DFT results

At the r²SCAN level, neutral Co on the In site (7-fold site) in In<sub>7</sub>Co<sub>3</sub> (Im-3m, no. 229) (40-atom cell) shows an average nearest-neighbor outward relaxation at the defect site of -0.146 angstrom and a maximum atomic displacement in the host lattice of 0.182 angstrom. According to r²SCAN, Ru<sub>4</sub>TiTa<sub>3</sub> (Im-3m, no. 229) (remark: doubtful: the cell and its end members may not have kept one structure) has an enthalpy of mixing ΔH<sub>mix</sub> from the Pm-3m end members TiRu and TaRu of -11.60 meV atom⁻¹. At the HSE level, the (010) surface of Ge5S2Se2Te (Cm) (5.9 Å film) shows a calculated min. direct gap of 1.218 eV. At the r²SCAN level, a (001) film of NiBaGe (about 8 Å thick (on the ordered crystal's own axes), with Ga for the outermost Ge) shows an electron work function of 3.96 eV. According to HSE, VGaO<sub>4</sub>(110) (Cmcm, no. 63) (4.6 Å film) has an ionization energy of 9.50 eV. According to HSE06+D3(BJ), Te at the Se position (site 2 of 2) in Ga<sub>5</sub>InSe<sub>2</sub>S<sub>4</sub> (Cm, no. 8) (1 in 6) has a calculated largest E<sub>g</sub> near the Fermi energy of 1.959 eV and a calculated HOMO-LUMO energy gap ΔE<sub>HL</sub> of 1.959 eV. According to GGA-PBEsol, L12 SnPt<sub>3</sub>(311) (Pm-3m, no. 221) (7.2 Å film) has an electron work function of 5.03 eV. According to r2SCAN+rVV10, NbZnF<sub>6</sub> (R-3, no. 148) has a formation energy from the elements of -2.96 eV/atom. According to GGA-PBEsol, Pb at the In position (site 1 of 3) in In<sub>3</sub>Sr<sub>2</sub> (C2/m, no. 12) (1 in 18) has a unit cell dimension a of 11.06 angstrom, a unit-cell edge length b of 11.07 angstrom, a c-axis lattice parameter of 5.149 angstrom, a mean dopant–neighbour distance over the 4 closest atoms of 3.224 angstrom and a volume change per atom of 0.550 %. At the HSE level, Al<sub>3</sub>ZnY<sub>4</sub>(110) (P4/mmm, no. 123) (10.0 Å film) shows a calculated electronic band gap of 0.00 eV. Experiment gives undoped In2Ge2O7 (C2/m) a band gap of 4.43 eV. At the HISS level, Co substituting for Ge in thortveitite-type In2Ge2O7 (C2/m) (1 in 8) shows a calculated largest E<sub>g</sub> near the Fermi energy of 3.832 eV, a calculated HOMO-LUMO energy gap ΔE<sub>HL</sub> of 3.832 eV, a net spin magnetisation per cell of 5 Bohr magnetons and a max. atomic spin moment m<sub>s</sub> of 3.295 Bohr magnetons. According to GGA-PBEsol, Cu<sub>4</sub>Y<sub>3</sub>Si<sub>2</sub>Ge<sub>2</sub> (Cm, no. 8) has a formation energy from the elements of -0.70 eV/atom. According to MACE-MPA-0 (machine-learned potential), GaCu<sub>2</sub>Hf<sub>2</sub> (P4/mbm, no. 127) has an elastic stiffness constant C<sub>44</sub> of 54.46 GPa, a ν (Hill average) of 0.335, a longitudinal wave speed c<sub>L</sub> in a polycrystal of 3.943 km s⁻¹, a transverse sound velocity v<sub>t</sub> of the polycrystalline aggregate of 1.964 km s⁻¹ and a Debye characteristic temperature from elastic data of 256.3 K. According to GGA-PBEsol, Mn at the Cr position in CrNa<sub>3</sub>H<sub>6</sub> (R-3, no. 148) (1 in 7) has a ΔE<sub>sub</sub> of 0.15 eV. According to SOGGA, RuLaBa<sub>2</sub>S<sub>3</sub>O<sub>3</sub> (Fmm2, no. 42) (remark: doubtful: it includes the strain energy of another functional's geometry) has an enthalpy of mixing ΔH<sub>mix</sub> from the Fm-3m end members Ba<sub>2</sub>LaRuO<sub>6</sub> and Ba<sub>2</sub>LaRuS<sub>6</sub> of 54.86 meV atom⁻¹. At the HSE level, a neutral missing Y atom (next to 4 Pt and 8 Si) in PtY<sub>2</sub>Si<sub>3</sub> (Fmmm, no. 69) (24-atom cell) shows a DOS near E<sub>F</sub> (about ±0.4 eV) of 0.251 states/eV per atom.